When a neutral missing zinc atom (VZn) in FeZn2Al6 (P-62m, no. 189) (27-atom cell) is calculated with LAK, the electronic DOS in a window of about ±0.4 eV centered on the Fermi energy is 0.437 states/eV per atom. We ran DFT-r2SCAN on ZrNbAlC (P-3m1, no. 164) and found that its E_f is -0.7 eV per atom. We ran DFT-PBEsol on zirconium on the cobalt site (ZrCo) in full-Heusler MnCo2Al (1 in 16) and found that its DOS spin polarization near EF is 48.64 %, its net spin magnetic moment per cell is 33.16 Bohr magnetons and its highest spin moment of any atom is 2.652 Bohr magnetons. When a neutral missing indium atom (VIn) in Sc2InN3 (P2/m, no. 10) (24-atom cell, from the pure elements) is calculated with OFR2 (remark: doubtful: it includes the strain energy of another functional's geometry), the E_form is 4.9 eV. When the (010) surface of PtNiGe2 (P21/m) (3.6 Å film) is calculated with DFT-HSE06 (remark: doubtful), the electronic DOS in a window of about ±0.2 eV centered on the Fermi energy is 0.281 states/eV per atom. When K2In2AsP (P-1) is calculated with DD-RSH-CAM, the calculated electronic band gap is 1.1 eV. We ran rVV10 on a freestanding sheet of BiSb2GaTe6 (P1, no. 1) (2 layers) and found that its IP is 5.2 eV. We ran HSE06+D3(BJ) on hafnium tritelluride (P21/m, no. 11) and found that its E_f is -0.8 eV per atom.